Calculated properties

[r2SCAN+SOC] YCo2Ga2 (Cmme), Zr substituting for Y, 1 in 6 (remark: doubtful: it includes the strain energy of another functional's geometry): substitutional energy = 0.62 eV
[PBEsol] ordered Ta₀.₅Nb₀.₅Mo₃ (No. 123), chromium dopant on a niobium site, site fraction 1/4: substitutional energy = 0.74 eV
[HSE06] Sc3Rh4Ga (R-3m), Pt substituting for Rh (8-fold site), 1 in 16: substitutional energy = 0.20 eV
[vdW-DF2] InGaZnO₄ (indium gallium zinc oxide) (No. 160), magnesium dopant on a gallium site, site fraction 1/4 (remark: doubtful: it includes the strain energy of another functional's geometry): substitutional energy = -1.03 eV